Formula  Symmetry  System  measured  Theory  Remark  Result
trigonal Zn₂Pt₂Ge  P3̄m1  -  -  DFT-PBEsol  -  bulk modulus 154 GPa
orthorhombic Ta₂NbGe₂Si₄  C222  -  -  DFT-r2SCAN  -  density of states within about 0.2 eV of the Fermi level 0.342 states/eV per atom
InGaSSe  Pm  -  -  r2SCANh  -  calculated band gap 1.85 eV
tetragonal SiS2  I-42d  +1.6% biaxial strain in the (001) plane, other dimensions held  -  MS-PBEl  -  energy relative to the unstrained cell 1.576 meV/atom; mean in-plane stress, positive in tension 0.760 GPa
BaSrZnAg  F-43m  -  -  WC  without LO-TO splitting  highest zone-center phonon 117 cm⁻¹
trigonal HfBaSb₂O₈  P3̄m1  -  -  SevenNet-0 (machine-learned potential)  -  elastic constant C44 15.73 GPa; Poisson's ratio (Hill average) 0.336; longitudinal speed of sound in a polycrystal 3.807 km/s; transverse speed of sound in a polycrystal 1.894 km/s; elastic Debye temperature 239.0 K
orthorhombic AlCuW  Fmmm  -  -  DFT-PBEsol  without LO-TO splitting  highest zone-center phonon 368 cm⁻¹
cubic AgNiHf₂  Fm3̄m  -  -  OFR2  -  formation energy -0.08 eV per atom
In3AlAs4  P3m1  -  -  DFT-HSE06  -  calculated band gap 0.82 eV
monoclinic GaIn₂Cd₃P₃Se₃  Cm  biaxially strained by +1.6% in the (010) plane  -  PET-OMat-S (machine-learned potential)  -  lowest optical phonon at the zone centre (negative if imaginary) 46.02 cm⁻¹
tetragonal ZrMgBaSe₄  P4/nbm  +2.4% biaxial strain in (001), no Poisson relaxation  -  DSH  -  calculated smallest direct gap 4.302 eV
tetragonal W₅AlTa₄  P4/mmm  biaxially strained by -0.5% in the (001) plane  -  DFT-PBEsol  -  volume 16.2 Å³ per atom
rhombohedral YCd₂AsO₆  R3  -  -  DFT-r2SCAN  -  lowest optical phonon at the zone centre (negative if imaginary) 80.55 cm⁻¹; mean electronic relative permittivity 4.316; long-wavelength refractive index (mean over directions) 2.077; birefringence (extraordinary less ordinary index) -0.055
monoclinic Rb₃ICl₂F₆  C2/m  -  -  DFT-PBEsol  -  formation energy -1.80 eV per atom
Nb2N  P42/mnm  -  Nb2N (phase not stated): band gap = 0 eV (a metal, no gap)  HISS  -  calculated band gap 0.00 eV
monoclinic NiSr₂BaO₄  C2/c  at p = 7.5 GPa  -  optB88-vdW  -  largest spin moment on one atom 1.240 μB